Calculated properties

pristine Cu(100), ordered monolayer of the phosphonic acid C2H7O3P (R-PO(OH)2 → RPO3H* + ½ H2, R = ethyl), molecular coverage 5.26 nm⁻², 2 per periodic cell | r²SCAN+rVV10 on rev-vdW-DF2 geometries (remark: not checked against measurements) | work function Φ of the uncoated substrate 4.66 eV
surface reaction TiH* → Ti* + H* on the N/Ti-terminated TiN(100) surface | r²SCAN+rVV10//rev-vdW-DF2 (remark: this method puts whole depositions too far uphill) | surface reaction energy ΔE, each adsorbate in its own cell 1.07 eV
antiparallel bilayer of WS2 on MoS2 midway between AbA BaB and AbA CbC stacking, registry given bottom first, anions in caps, strained to a shared lattice constant a | optB86b-vdW (remark: not checked against measurements) | Δφ (electrostatic potential in vacuum, above minus below) 29.9 mV
the gas-phase dissociative electron attachment e⁻ + CH2FI → CH2F⁻ + I | r²SCAN-D4//ωB97X-D3(BJ) (remark: not checked against measurements) | 0 K thermochemical threshold energy 2.16 eV
H-terminated Si(111) (one H per surface Si atom), ordered monolayer of the alkene C8H8 (Si-H* + R-CH=CH2 → Si-CH2CH2R*, R = phenyl), molecular coverage 3.91 nm⁻², 2 per periodic cell | rev-vdW-DF2 | ⟨N<sub>bonds</sub>⟩ (molecule–surface) 1 per molecule | mean molecule–substrate carbon–silicon bond distance 1.92 Å
amorphous 5:1:3 indium-gallium-zinc oxide, O atom (bonded to 4 In; 2.93 Å from the defect) at an O vacancy holding one H (charge +1; as H on metal; the missing O was bonded to 3 In and 1 Zn; nearest metals In at 2.0 Å, In at 2.2 Å, Zn at 2.2 Å, In at 2.7 Å and In at 3.5 Å) | DFT-r2SCAN (remark: such values missed their lab check; a learned potential made the glass) | nuclear quadrupole coupling constant C_Q of ¹⁷O 3.16 MHz | quadrupolar asymmetry 0.64
in-layer W_int in 2H-WS<sub>2</sub> (free-standing monolayer, ε<sub>xx</sub> = ε<sub>yy</sub> = −2%) | rev-vdW-DF2 (remark: the same atoms are lower as another defect; such values missed their lab check) | ε(0/+) − E<sub>v</sub> 0.04 eV | donor ionization energy (0/+) 1.83 eV | (+1/0) transition level referenced to vacuum -5.80 eV | acceptor ionization energy (−/0) 2.13 eV | E<sub>c</sub> − ε(−/0) -0.25 eV | (0/-1) transition level referenced to vacuum -3.72 eV
bare Ru(0001) surface, reaction Ru(chd)(CO)3 → Ru(chd)(CO)2* + CO* (Ru(chd)(CO)3 = tricarbonyl(1,3-cyclohexadiene)ruthenium) at a full inhibitor layer of 3-hexyne (bound by hexyne → C6H9* + ½ H2; 3.2 per nm²), less one molecule per cell,, 1.57 nm² periodic slab, gas held at 10 Pa | transition-state theory on optB88-vdW//r²SCAN+rVV10 (remark: not checked against measurements; from a constrained structure, not a true saddle; other bonds change too; the inhibitors move aside, over an unknown barrier; the rate leaves out the wait in a deeper state, so may be far too fast; the top may be a constrained point on the way into the layer; with estimated vibrations) | log10 of the site-normalised net rate (s⁻¹) at 150 °C, parallel reactions not considered -3.1 | log10 of the site-normalised net rate (s⁻¹) at 250 °C, parallel reactions not considered -3.2 | log10 of the site-normalised net rate (s⁻¹) at 350 °C, parallel reactions not considered -3.3
a-InGaZnO<sub>4</sub> (cooling rate 3 K/ps), O atom (neighbours Ga at 1.88 Å (which has 4 O), In at 2.13 Å (6 O), In at 2.15 Å (5 O); 2.44 Å from the defect) at an O vacancy holding one H (charge +1; as H on metal; the missing O was bonded to 3 In and 1 Zn; nearest metals In at 2.1 Å, In at 2.1 Å, In at 2.5 Å, Zn at 2.7 Å and Ga at 3.1 Å) | HSE06 on r²SCAN geometries (remark: such values missed their lab check; a learned potential made the glass) | nuclear quadrupole coupling constant C_Q of ¹⁷O 5.62 MHz | quadrupolar asymmetry 0.57
Mo (Im-3m, cubic), under uniaxial tension along [221], all other stress components relaxed | RPBE | true stress at 15% tensile strain 24.6 GPa | true stress at 17.5% tensile strain 27.0 GPa | true stress at 20% tensile strain 29.1 GPa
amorphous oxide of Ga and Zn in the atomic ratio 5:1, O atom (bonded to 3 Ga; to 4 Ga without the defect; 2.32 Å from the defect) at an O vacancy (charge 0; the missing O was bonded to 2 Ga and 2 Zn; nearest metals Zn at 1.6 Å, Ga at 1.6 Å, Zn at 2.2 Å, Ga at 2.3 Å and Ga at 3.2 Å) | DFT-r2SCAN (remark: such values missed their lab check; a learned potential made the glass) | nuclear quadrupole coupling constant C_Q of ¹⁷O 5.50 MHz | quadrupolar asymmetry 0.23
α-quartz SiO2 (P3221), N on O's site next to interstitial F, charge -1, spin 1/2, about C1 symmetry, nucleus: O with 2 Si at 1.61 to 1.62 Å, 2.8 Å from the atom with the most spin | DFT-HSE06 | ¹⁷O HFC principal value A<sub>ii</sub> (lowest in magnitude) -0.18 MHz | intermediate-magnitude principal value of the ¹⁷O hyperfine tensor -0.32 MHz | ¹⁷O principal hyperfine coupling constant (largest in magnitude) -9.97 MHz | core spin-polarisation contribution to A<sub>iso</sub>(¹⁷O) 2.31 MHz
a single Ru adatom on W(110) with Co in a quarter of its top layer | r²SCAN+rVV10 (remark: not checked against measurements; the program warned about an electronic state; the added element's arrangement is assumed) | lowest-barrier direction's hop activation energy 0.941 eV
amorphous 4:1:1 indium-gallium-zinc oxide, O atom (bonded to 2 In, 1 Ga and 1 Zn; 3.93 Å from the defect) at an O vacancy holding two H (charge 0; as two H on metals; the missing O was bonded to 3 In and 1 Zn; nearest metals In at 2.1 Å, In at 2.1 Å, In at 2.1 Å, In at 3.3 Å and In at 3.8 Å) | HSE06 on r²SCAN geometries (remark: such values missed their lab check; a learned potential made the glass; includes a lasting rearrangement of the glass) | nuclear quadrupole coupling constant C_Q of ¹⁷O 2.42 MHz
Re(0001) with 3.8 Cl per nm² on its terrace, etch step *ReCl3 + *Cl → ReCl4(g) (the Re is an adatom, and takes Cl from the terrace), 1.05 nm² cell | transition-state theory on rev-vdW-DF2//r²SCAN+rVV10 (remark: not checked against measurements; a higher saddle may lie on the way; a structure isn't fully relaxed; the path was followed in a higher electronic state; the products lie above the transition state) | log10 of the rate constant for crossing the barrier (in s⁻¹) at 25 °C 0.8 | log10 of the rate constant for crossing the barrier (in s⁻¹) at 250 °C 6.0 | log10 of the rate constant for crossing the barrier (in s⁻¹) at 600 °C 8.8
CaSi (Cmcm, orthorhombic), Si lattice sites left vacant at random, Si-site fraction 12%, overall site fraction 6.2/100 | DFT-PBEsol | rms displacement u<sub>rms</sub> of atoms from their lattice sites 0.10 Å | largest principal strain against the perfect crystal at equal volume (in any cell, uncertain by up to 2 points) 3.0 %
ZrO<sub>2</sub> (Pca2<sub>1</sub>, orthorhombic), Ti<sub>Zr</sub> defect | DD-RSH-CAM (remark: less sure for a partly filled d or f shell; the carriers may be the host's own; a charge may not be stable; this method missed its lab check) | ε(0/2+) − E<sub>v</sub> 1.71 eV | E<sub>c</sub> − ε(0/2+) 4.76 eV
reaction MoH(NH2)Cp2* → MoHCp2* + NH2* on Mo/N-terminated β-Mo2N(001) | harmonic transition-state theory on optB88-vdW//rev-vdW-DF2 (remark: the same calculation in rev-vdW-DF2 missed its lab check on barriers) | 200 °C forward rate constant, log10(k/s⁻¹) 7.6 | 300 °C forward rate constant, log10(k/s⁻¹) 8.6 | 400 °C forward rate constant, log10(k/s⁻¹) 9.3 | log10 of the reverse rate constant in s⁻¹ at 300 °C, per site at unit coverages 7.7
amorphous Si<sub>3</sub>N<sub>4</sub> surface with 4.3 NH<sub>2</sub> nm⁻² and 4.3 NH nm⁻², MoCl5 adsorbed on a full inhibitor layer of benzenethiol (bound by PhSH + NH2* → C6H5S* + NH3; 3.4 per nm²), 1.16 nm² of surface per supercell | r²SCAN+rVV10 (remark: one patch of a glass that a learned potential made; the slab has a lower form) | smallest separation between an Cl atom of the molecule and an H atom of an inhibitor 2.88 Å | height of the precursor's Mo relative to the undisturbed layer's topmost non-H atom 1.5 Å | Bader charge of the adsorbate -0.17 e
α-In<sub>2</sub>Se<sub>3</sub>/α-In<sub>2</sub>Se<sub>3</sub> bilayer (top layer fourfold side up, bottom layer fourfold side down, stacking AbBcA BaCcB), biaxial strain ε = -2%, site order: bottom to top, uppercase = anion | rev-vdW-DF2 (remark: not checked against measurements; a layer's own planes slip at some shifts, so it may keep its form only by symmetry; sensitive to the choice of valence shells) | interlayer spacing d (between the facing atomic planes) 2.983 Å
initially clean anatase TiO<sub>2</sub>(101) after adsorption of 7.8 HBr/nm², removal of one surface atom as H2O(g), periodic surface cell, 1.16 nm² in area | RPBE//r²SCAN+rVV10 (remark: not checked against measurements; a rebuilt layer, which a real surface needn't reach; an upper bound) | energy required for removal at the least strongly held site found, any ligands being taken from the surface 0.53 eV
bare (001)-oriented monoclinic HfO<sub>2</sub> surface, ordered monolayer of the thiol C11H24S (R-SH → RS* + H*, R = undecyl, H* on a surface anion), molecular coverage 3.79 nm⁻², 1 per periodic cell | optB88-vdW on rev-vdW-DF2 geometries (remark: this kind of calculation missed its lab check; such changes were mostly too negative) | ΔΦ (vacuum level shift, no band bending) -1.28 eV
electron-attachment-induced cleavage of vapor-phase AgCl(CO) into neutral Ag(CO) and the atomic chlorine anion | PBE0-D3(BJ)//ωB97X-D3(BJ) (remark: not checked against measurements) | 0 K thermochemical threshold energy 0.66 eV
diffusion of the Mo self-interstitial along the coincidence interface of tetragonal MoSi2(110) with Si-terminated 3C-SiC(111), periodic interface cell with 4:9 surface cells, 0.1° between the lattices, SiC strain -2% × -2.3% | DFT-r2SCAN (remark: this method missed its lab check; an idealized interface; the defect's lowest form includes an antisite, and might come apart) | energy change on moving the defect from bulk MoSi<sub>2</sub> to the boundary (negative if energetically favourable) -5.55 eV
the aqueous cleavage of the Si-H bond of Si(GeH3)(OH)2-H (a cluster model of SiGe) by HF, 3 further explicit waters, etchant at 1 mol/L, associative path | ωB97M-V/C-PCM//B3LYP-D4 (remark: this method missed its lab check) | ΔG‡(25 °C, largest rise from reactants or any earlier minimum) 68.7 kJ mol⁻¹ | decadic logarithm of the Eyring–Polanyi rate per bond in s⁻¹ at 25 °C with etchant at 1 mol dm⁻³ 0.8
single Ru adatom on a free-standing pristine 1T-HfSe<sub>2</sub> monolayer | r²SCAN+rVV10 (remark: not checked against measurements; assumes that the spin changes freely) | through-plane migration barrier across the sheet from the landing site 1.73 eV
O interstitial near the SiO<sub>2</sub>/Si<sub>3</sub>N<sub>4</sub> interface, on the a-Si<sub>3</sub>N<sub>4</sub> side, 2.9 Å from interface 1, bonds to Si: 2 at charge +1, 2 at charge -2 | DFT-HSE06 (remark: one site in one model; the glass itself may hold the carrier; includes a wider rearrangement of the stack; this method missed its lab check) | (+1/0) charge transition level above the VBM of amorphous Si<sub>3</sub>N<sub>4</sub> 0.48 eV | E<sub>c</sub> − E(+1/0), amorphous Si<sub>3</sub>N<sub>4</sub> 3.96 eV | (+1/0) charge transition level above the VBM of amorphous SiO<sub>2</sub> 2.90 eV | E<sub>c</sub> − E(+1/0), amorphous SiO<sub>2</sub> 4.57 eV
amorphous 1:1:4 indium-gallium-zinc oxide, O atom (bonded to 1 In and 3 Zn; 3.40 Å from the defect) at an O vacancy (charge 0; the missing O was bonded to 1 In, 1 Ga and 1 Zn; nearest metals Ga at 1.4 Å, In at 1.8 Å, Zn at 2.5 Å, In at 3.5 Å and In at 3.5 Å) | DFT-r2SCAN (remark: such values missed their lab check; a learned potential made the glass) | nuclear quadrupole coupling constant C_Q of ¹⁷O 3.05 MHz | quadrupolar asymmetry 0.35
gas-phase dissociative electron attachment e⁻ + Ru(allyl)I → RuI⁻ + allyl | B2GP-PLYP-D3(BJ)//ωB97X-D3(BJ) (remark: not checked against measurements) | 0 K thermochemical threshold energy 1.72 eV
amorphous In-Ga-Zn oxide (In:Ga:Zn = 1:1:2), O atom (neighbours Ga at 1.83 Å (which has 4 O), Zn at 1.89 Å (4 O), Zn at 1.95 Å (4 O)), defect-free, quenched sample 1 | LAK ΔSCF on r²SCAN geometries (remark: not checked against measurements; a learned potential made the glass) | O 1s core-level binding energy shift relative to the O average in the defect-free film -0.17 eV
gas-phase dissociative attachment (e + SbO(OH)<sub>2</sub> → OH⁻ + SbO(OH)) | r²SCAN-D4//ωB97X-D3(BJ) (remark: not checked against measurements) | 0 K thermochemical threshold energy 0.29 eV
gaseous ReI2, name: rhenium diiodide | ωB97X-D3(BJ) | Re–I interatomic distance (central atom to ligand) 2.584 Å | bond angle ∠(I–Re–I) 180 deg